Calculated properties

Task: estimate the r2SCAN+rVV10 result for Na3Bi2USe6 (space group C2/m).
Answer: U spin moment magnitude (with SOC) 2.48 μ_B

Q: What does r2SCAN+U give for BaPuO3 (space group Pm-3m)?
A: The Pu spin moment magnitude (with SOC) is 3.36 μ_B.

Q: What does r2SCAN+rVV10 give for Ce6PaS12 (space group R-3, rhombohedral)?
A: The Ce spin moment magnitude (with SOC) is 0.83 μ_B and the total m_s (with SOC) is 4.93 μB per formula unit.

Q: What does DFT (r2SCAN) give for LiAcPu2N4 (space group Cmcm)?
A: The Pu spin moment magnitude (with SOC) is 3.44 μ_B, the N spin moment magnitude (with SOC) is 0.14 μ_B and the total m_s (with SOC) is 7.70 μB per formula unit.

Q: What does r2SCAN+rVV10 give for K2AcPuSe4 (space group P2/m, monoclinic)?
A: The Pu spin moment magnitude (with SOC) is 4.67 μ_B and the total m_s (with SOC) is 4.85 μB per formula unit.

Q: What does r2SCAN+rVV10 give for Na2PaHfTe4 (space group P2/m, monoclinic)?
A: The Pa spin moment magnitude (with SOC) is 1.22 μ_B, the Hf spin moment magnitude (with SOC) is 0.36 μ_B and the total m_s (with SOC) is 2.28 μB per formula unit.

Q: What does DFT (r2SCAN) give for CsNpVO6 (space group Imma)?
A: The Np spin moment magnitude (with SOC) is 0.94 μ_B.

Task: estimate the r2SCAN+rVV10 result for CePaTe4 (space group Imm2, orthorhombic).
Answer: Ce spin moment magnitude (with SOC) 1.03 μ_B, Pa spin moment magnitude (with SOC) 0.78 μ_B and total m_s (with SOC) 1.99 μB per formula unit

Q: What does r2SCAN+U give for Cu2FeSbO6 (space group Ibca)?
A: The Cu spin moment magnitude (with SOC) is 0.71 μ_B and the Fe spin moment magnitude (with SOC) is 3.95 μ_B.

Q: What does DFT (r2SCAN) give for Hf4CoRu3 (space group Pmmm, orthorhombic)?
A: The Co spin moment magnitude (with SOC) is 1.49 μ_B and the total m_s (with SOC) is 1.19 μB per formula unit.

Task: estimate the r2SCAN+U result for Ra4CaMn2MoO12 (space group R3m, rhombohedral).
Answer: Mn spin moment magnitude (with SOC) 2.52 μ_B

Task: estimate the DFT (r2SCAN) result for Fe2AuAl (space group I4/mmm, tetragonal).
Answer: Fe spin moment magnitude (with SOC) 2.89 μ_B and total m_s (with SOC) 5.42 μB per formula unit

Task: estimate the r2SCAN+U+rVV10 result for Tl2VIBr5 (space group Imm2, orthorhombic).
Answer: V spin moment magnitude (with SOC) 1.11 μ_B

Task: estimate the r2SCAN+U result for Ce6PuO12 (space group R-3, rhombohedral).
Answer: Ce spin moment magnitude (with SOC) 0.63 μ_B, Pu spin moment magnitude (with SOC) 3.39 μ_B and total m_s (with SOC) 7.78 μB per formula unit

Task: estimate the r2SCAN+rVV10 result for CsReCl6 (space group C2/c, monoclinic).
Answer: Re spin moment magnitude (with SOC) 1.18 μ_B and total m_s (with SOC) 1.94 μB per formula unit

Q: What does r2SCAN+rVV10 give for PbHgPaBr6 (space group P-31c)?
A: The Pa spin moment magnitude (with SOC) is 0.90 μ_B and the total m_s (with SOC) is 0.94 μB per formula unit.

Task: estimate the DFT (r2SCAN) result for HfCoIn (space group Cmcm, orthorhombic).
Answer: Co spin moment magnitude (with SOC) 0.88 μ_B

Q: What does DFT (r2SCAN) give for Y6ReO12 (space group R-3, rhombohedral)?
A: The Re spin moment magnitude (with SOC) is 0.41 μ_B and the total m_s (with SOC) is 0.89 μB per formula unit.

Task: estimate the r2SCAN+rVV10 result for K4Pu3SbS8 (space group R-3m, rhombohedral).
Answer: Pu spin moment magnitude (with SOC) 4.57 μ_B and total m_s (with SOC) 14.55 μB per formula unit

Task: estimate the r2SCAN+U result for Rb2KPuF6 (space group P21/c, monoclinic).
Answer: Pu spin moment magnitude (with SOC) 4.22 μ_B and total m_s (with SOC) 4.86 μB per formula unit

Q: What does DFT (r2SCAN) give for Cu3MnTe2S2 (space group Cmm2, orthorhombic)?
A: The Mn spin moment magnitude (with SOC) is 2.98 μ_B and the total m_s (with SOC) is 2.09 μB per formula unit.

Q: What does r2SCAN+rVV10 give for Rb3Pb2USe6 (space group C2/m)?
A: The U spin moment magnitude (with SOC) is 1.22 μ_B.

Task: estimate the DFT (r2SCAN) result for Sc4BiSbN (space group Cmcm).
Answer: Sc spin moment magnitude (with SOC) 0.13 μ_B and total m_s (with SOC) 1.08 μB per formula unit

Task: estimate the DFT (r2SCAN) result for Fe3Ir (space group Fm-3m, cubic).
Answer: Ir spin moment magnitude (with SOC) 0.88 μ_B and total m_s (with SOC) 9.53 μB per formula unit